Calculated properties

| crystal | space group | case | theory | result |
|---|---|---|---|---|
| wurtzite GaN | P63mc | Fe on Ga's site next to interstitial Li, charge 0, spin 2, about Cs symmetry | r²SCAN on HSE06 geometries | summed spin population Σρ(Fe) 3.52 electrons; summed spin population Σρ(Ga) 0.08 electrons; summed spin population Σρ(Li) 0.00 electrons; summed spin population Σρ(N) 0.40 electrons |
| magnesium oxide (MgO) | Fm-3m, cubic | Fe substituting for Mg, charge 0, S = 2, approximately C2h symmetry | r²SCAN on HSE06 geometries | summed spin population Σρ(Fe) 3.62 electrons; summed spin population Σρ(Mg) 0.01 electrons; summed spin population Σρ(O) 0.36 electrons |